BiMgO(BO3) (Pnma) was studied in HSE, where its calculated energy gap equals 4.74 eV.